Computed values

Ba₂GeSb₄S₁₀ in P4₂/mbc, no. 135, Sb-site Sn (SnSb), Wyckoff position 8h (0.13, 0.41, 0), at the chemical potential limit most favourable to the defect by r2SCAN+rVV10 with HSE06 band edges (remark: further charges may be stable) => E_f(q = +1, EF = E_VBM) 0.91 eV, E_f(q = 0, EF = E_VBM) 0.85 eV, E_f(q = -1, EF = E_VBM) 1.23 eV
Sc₂BiSb(101̄0) surface in P6₃/mmc, no. 194, top layer Bi (out of Sc₂Bi), then 2 Sc (out of Sc₂Bi) and 2 Sb by r2SCAN+rVV10 => out-of-plane displacement of outer bismuth atoms (positive away from the slab centre) -0.09 angstrom
witherite (barium carbonate), (100) face, top layer CO₃, then 2 Ba by r2SCAN => position of filled surface states above the valence band edge 0.44 eV, directionally averaged tensile surface stress 0.1 N/m
disilicon dinitride oxide (Si₂N₂O) in Cmc2₁, no. 36, O-site F (FO) by HSE06 (remark: shallow levels aren't counted) => max. stable charge state 1 e, lowest stable charge state -1 e